Simulation summary

Sr₄Sb₂O (space group I4mm), +2% uniaxial strain along [001], other dimensions held by HSE06 => computed lowest direct band-gap energy E_dir 1.687 eV
ordered SrZr₀.₅Ti₀.₅N₂ (space group P4mm), on the lattice of Ba2ZrTiN4 by HSE03 => computed Eg 1.84 eV